Relaxed structures from a DFT study of these cases:
- the etch step (*Ge)GeI3 + I(g) → *Ge• + GeI4(g) (I• breaking the last Ge-Ge back bond; once the site has reacted with 2 HI) on Ge(111), with one H on each top Ge atom
- the etch step I(g) → I (on its neighbour Ge), with the surface's Ge-Ge parted (the first reaction of I• near the Ge-Ge back bond of (*Ge)GeI3; once the site has reacted with 2 HI) on Ge(111), with one H on each top Ge atom

They can include metastable forms and reference structures, such as a clean host or a free molecule. Learned potentials proposed many of the starting structures, and made any amorphous part.

A slab (Ge53H19), relaxed in r2SCAN+rVV10 with the first 27 atoms held:
72
Lattice="11.9997 0 0 -5.9999 10.3921 0 0 0 25" pbc="T T F"
H 0 0 6
H 4 0 6
H 8 0 6
H -2 3.464 6
H 2 3.464 6
H 6 3.464 6
H -4 6.928 6
H 0 6.928 6
H 4 6.928 6
Ge 0 0 7.541
Ge 4 0 7.541
Ge 8 0 7.541
Ge -2 3.464 7.541
Ge 2 3.464 7.541
Ge 6 3.464 7.541
Ge -4 6.928 7.541
Ge 0 6.928 7.541
Ge 4 6.928 7.541
Ge 0 2.309 8.358
Ge 4 2.309 8.358
Ge 8 2.309 8.358
Ge -2 5.773 8.358
Ge 2 5.773 8.358
Ge 6 5.773 8.358
Ge -4 9.237 8.358
Ge 0 9.237 8.358
Ge 4 9.237 8.358
Ge -0.004 2.312 10.794
Ge 3.998 2.312 10.797
Ge 8.001 2.308 10.793
Ge -2 5.768 10.792
Ge 2.016 5.76 10.797
Ge 5.988 5.754 10.791
Ge -3.995 9.24 10.788
Ge 0.011 9.231 10.789
Ge 4.007 9.229 10.798
Ge 9.999 1.147 11.611
Ge 1.994 1.161 11.619
Ge 5.993 1.157 11.606
Ge 0.003 4.624 11.614
Ge 7.996 4.618 11.618
Ge -1.996 8.085 11.599
Ge 2.005 8.073 11.617
Ge 6.012 8.068 11.606
Ge 3.998 4.623 11.692
Ge 9.993 1.134 14.05
Ge 5.982 1.184 14.036
Ge 6.077 8.047 14.033
Ge -1.988 8.089 14.03
Ge 1.99 1.161 14.054
Ge 0.006 4.609 14.052
Ge 8.004 4.593 14.057
Ge 4.005 4.792 14.134
Ge 1.917 8.123 14.05
H 4.92 7.093 14.5
H 3.131 7.393 14.628
Ge 3.992 0.009 14.823
Ge 7.963 0.031 14.832
Ge 10.008 3.444 14.832
Ge 2.03 3.505 14.84
Ge 5.952 3.503 14.826
Ge -3.947 6.913 14.821
Ge -0.031 6.924 14.829
Ge 5.982 10.36 14.84
H 7.965 0.035 16.373
H 6.028 3.433 16.366
H 10.01 3.442 16.373
H 1.954 3.452 16.381
H -3.944 6.932 16.362
H -0.046 6.934 16.37
H -1.998 10.385 16.364
H 5.985 10.367 16.382

A slab (Ge53H19, net moment 1 μB), relaxed in r2SCAN+rVV10 with the first 27 atoms held:
72
Lattice="11.9997 0 0 -5.9999 10.3921 0 0 0 25" pbc="T T F"
H 0 0 6
H 4 0 6
H 8 0 6
H -2 3.464 6
H 2 3.464 6
H 6 3.464 6
H -4 6.928 6
H 0 6.928 6
H 4 6.928 6
Ge 0 0 7.541
Ge 4 0 7.541
Ge 8 0 7.541
Ge -2 3.464 7.541
Ge 2 3.464 7.541
Ge 6 3.464 7.541
Ge -4 6.928 7.541
Ge 0 6.928 7.541
Ge 4 6.928 7.541
Ge 0 2.309 8.358
Ge 4 2.309 8.358
Ge 8 2.309 8.358
Ge -2 5.773 8.358
Ge 2 5.773 8.358
Ge 6 5.773 8.358
Ge -4 9.237 8.358
Ge 0 9.237 8.358
Ge 4 9.237 8.358
Ge -0.001 2.308 10.794
Ge 4.002 2.309 10.796
Ge 8.004 2.308 10.794
Ge -1.998 5.771 10.793
Ge 2.002 5.768 10.794
Ge 6.001 5.768 10.795
Ge -4 9.237 10.791
Ge 0.003 9.237 10.791
Ge 4.001 9.231 10.799
Ge 10.003 1.148 11.611
Ge 2.002 1.157 11.61
Ge 6.003 1.157 11.611
Ge 0.001 4.616 11.613
Ge 4.002 4.626 11.633
Ge 8.004 4.617 11.613
Ge -1.997 8.084 11.599
Ge 1.999 8.075 11.611
Ge 6.007 8.076 11.612
Ge 2.005 1.163 14.047
Ge 6.006 1.162 14.048
Ge -1.995 8.091 14.032
Ge 1.914 8.092 14.044
Ge 6.098 8.094 14.045
Ge 10.005 1.136 14.051
Ge -0.004 4.611 14.053
Ge 4.005 4.64 14.07
Ge 8.013 4.612 14.053
H 3.109 7.295 14.59
H 4.902 7.301 14.595
Ge 4.006 0.007 14.826
Ge 10.005 3.444 14.834
Ge 2.008 3.48 14.839
Ge 6.001 3.479 14.838
Ge -3.947 6.921 14.833
Ge -0.041 6.921 14.832
Ge -5.987 10.39 14.839
Ge 1.999 10.389 14.839
H 0.018 0.005 16.381
H 7.998 0.003 16.38
H 1.985 3.448 16.38
H 6.027 3.447 16.379
H 10.007 3.445 16.376
H -3.937 6.93 16.374
H -0.047 6.931 16.372
H -1.992 10.384 16.368

A slab (Ge54H19I4, net moment 1 μB), relaxed in r2SCAN+rVV10 with the first 27 atoms held:
77
Lattice="11.9997 0 0 -5.9999 10.3921 0 0 0 25" pbc="T T F"
H 0 0 6
H 4 0 6
H 8 0 6
H -2 3.464 6
H 2 3.464 6
H 6 3.464 6
H -4 6.928 6
H 0 6.928 6
H 4 6.928 6
Ge 0 0 7.541
Ge 4 0 7.541
Ge 8 0 7.541
Ge -2 3.464 7.541
Ge 2 3.464 7.541
Ge 6 3.464 7.541
Ge -4 6.928 7.541
Ge 0 6.928 7.541
Ge 4 6.928 7.541
Ge 0 2.309 8.358
Ge 4 2.309 8.358
Ge 8 2.309 8.358
Ge -2 5.773 8.358
Ge 2 5.773 8.358
Ge 6 5.773 8.358
Ge -4 9.237 8.358
Ge 0 9.237 8.358
Ge 4 9.237 8.358
Ge -0.008 2.304 10.791
Ge 8.004 2.296 10.791
Ge 4.012 2.359 10.828
Ge -1.992 5.753 10.778
Ge 2.004 5.77 10.821
Ge 5.997 5.778 10.815
Ge -3.986 9.238 10.76
Ge -0.006 9.23 10.777
Ge 4.002 9.226 10.798
Ge 2.016 1.156 11.545
Ge 5.994 1.144 11.59
Ge 10 1.137 11.622
Ge 0.004 4.607 11.624
Ge 8.007 4.61 11.585
Ge -2.005 8.064 11.558
Ge 1.986 8.084 11.614
Ge 6.03 8.096 11.593
Ge 4.003 4.686 11.8
Ge 2.008 1.071 13.947
Ge 5.998 1.062 14.011
Ge 8.018 4.585 14.008
Ge -2.03 8.032 13.97
Ge 1.883 8.068 14.046
Ge 6.089 8.071 14.018
Ge 9.996 1.112 14.065
Ge -0.008 4.588 14.065
Ge 4.006 4.422 14.379
H 4.854 7.25 14.416
H 3.081 7.24 14.532
Ge 9.995 3.425 14.836
Ge -0.083 6.906 14.821
Ge 8.024 6.879 14.82
Ge -2.017 10.318 14.785
Ge -5.98 10.368 14.813
Ge 1.899 3.303 14.885
Ge 6.127 3.331 14.869
Ge 1.995 10.351 14.858
H 0.163 0.088 16.337
H -0.165 6.99 16.348
H -2.057 10.262 16.322
H 7.918 0.019 16.389
H 1.747 3.089 16.39
H 6.383 3.215 16.368
H 9.972 3.448 16.375
H -3.939 6.897 16.357
Ge 3.875 5.794 16.849
I 4.305 8.285 17.398
I 4.289 1.979 18.151
I 1.707 5.416 18.195
I 5.655 4.879 18.605

A slab (Ge54H19I3), relaxed in r2SCAN+rVV10 with the first 27 atoms held:
76
Lattice="11.9997 0 0 -5.9999 10.3921 0 0 0 25" pbc="T T F"
H 0 0 6
H 4 0 6
H 8 0 6
H -2 3.464 6
H 2 3.464 6
H 6 3.464 6
H -4 6.928 6
H 0 6.928 6
H 4 6.928 6
Ge 0 0 7.541
Ge 4 0 7.541
Ge 8 0 7.541
Ge -2 3.464 7.541
Ge 2 3.464 7.541
Ge 6 3.464 7.541
Ge -4 6.928 7.541
Ge 0 6.928 7.541
Ge 4 6.928 7.541
Ge 0 2.309 8.358
Ge 4 2.309 8.358
Ge 8 2.309 8.358
Ge -2 5.773 8.358
Ge 2 5.773 8.358
Ge 6 5.773 8.358
Ge -4 9.237 8.358
Ge 0 9.237 8.358
Ge 4 9.237 8.358
Ge -0.007 2.304 10.79
Ge 8.01 2.303 10.789
Ge 4.003 2.37 10.821
Ge -1.999 5.751 10.793
Ge 2 5.776 10.82
Ge 6.003 5.777 10.82
Ge -3.979 9.23 10.764
Ge -0.014 9.226 10.764
Ge 4.003 9.226 10.798
Ge 2.016 1.15 11.533
Ge 5.99 1.147 11.532
Ge 10.003 1.138 11.621
Ge 0.004 4.606 11.629
Ge 8 4.605 11.629
Ge -1.996 8.062 11.588
Ge 1.978 8.093 11.596
Ge 6.032 8.095 11.595
Ge 4.002 4.699 11.798
Ge 2.01 1.061 13.93
Ge 5.998 1.062 13.929
Ge -1.996 8.03 14.015
Ge 1.897 8.076 14.023
Ge 6.114 8.071 14.021
Ge 10.004 1.109 14.064
Ge 0 4.577 14.073
Ge 8.009 4.573 14.074
Ge 4.006 4.468 14.382
H 4.887 7.248 14.437
H 3.124 7.265 14.45
Ge -3.954 6.887 14.846
Ge -0.035 6.89 14.846
Ge -1.995 10.343 14.771
Ge -5.972 10.362 14.817
Ge 1.98 10.366 14.815
Ge 1.924 3.293 14.856
Ge 6.084 3.291 14.856
Ge 10.006 3.414 14.855
H 4.006 0.003 16.31
H 0.17 0.072 16.341
H 7.843 0.073 16.34
H 1.789 3.044 16.36
H 6.224 3.039 16.359
H 10.009 3.419 16.395
H -3.922 6.945 16.379
H -0.062 6.947 16.379
Ge 4.005 5.83 16.801
I 4.012 8.367 17.301
I 1.994 5.161 18.286
I 6.018 5.157 18.282

A slab (Ge54H19I3), relaxed in r2SCAN+rVV10 with the first 27 atoms held:
76
Lattice="11.9997 0 0 -5.9999 10.3921 0 0 0 27.5" pbc="T T F"
H 0 0 6
H 4 0 6
H 8 0 6
H -2 3.464 6
H 2 3.464 6
H 6 3.464 6
H -4 6.928 6
H 0 6.928 6
H 4 6.928 6
Ge 0 0 7.541
Ge 4 0 7.541
Ge 8 0 7.541
Ge -2 3.464 7.541
Ge 2 3.464 7.541
Ge 6 3.464 7.541
Ge -4 6.928 7.541
Ge 0 6.928 7.541
Ge 4 6.928 7.541
Ge 0 2.309 8.358
Ge 4 2.309 8.358
Ge 8 2.309 8.358
Ge -2 5.773 8.358
Ge 2 5.773 8.358
Ge 6 5.773 8.358
Ge -4 9.237 8.358
Ge 0 9.237 8.358
Ge 4 9.237 8.358
Ge -0.006 2.295 10.789
Ge 8.008 2.295 10.789
Ge 4.002 2.355 10.848
Ge -1.998 5.766 10.768
Ge 2.008 5.773 10.816
Ge 5.998 5.773 10.817
Ge -4.008 9.25 10.765
Ge 0.018 9.246 10.767
Ge 4.003 9.213 10.805
Ge -1.995 8.096 11.489
Ge 10.002 1.128 11.614
Ge 2.004 1.154 11.603
Ge 6.003 1.153 11.601
Ge -0.003 4.608 11.577
Ge 8.011 4.608 11.579
Ge 1.987 8.078 11.632
Ge 6.025 8.079 11.629
Ge 4.003 4.688 11.804
Ge -1.992 8.089 13.872
Ge 1.975 1.064 14.032
Ge 6.03 1.07 14.029
Ge -0.03 4.592 13.997
Ge 8.042 4.592 13.998
Ge 10.002 1.09 14.056
Ge 1.898 8.037 14.075
Ge 6.114 8.027 14.069
Ge 4.004 4.409 14.392
H 4.916 7.188 14.538
H 3.1 7.22 14.563
Ge 10.007 3.408 14.815
Ge -3.868 6.898 14.764
Ge -0.115 6.898 14.761
Ge -1.995 10.339 14.798
Ge 1.857 3.336 14.874
Ge 6.152 3.34 14.874
Ge 2.013 10.325 14.862
Ge 5.988 10.314 14.861
H -3.618 6.935 16.271
H -0.361 6.933 16.268
H -1.991 10.246 16.333
H 1.622 3.27 16.388
H 6.391 3.27 16.387
H -1.99 3.453 16.354
H -5.979 10.363 16.398
H 1.982 10.376 16.399
Ge 3.997 5.424 16.844
I 2.033 6.69 17.89
I 5.963 6.708 17.867
I 4.007 3.207 18.198
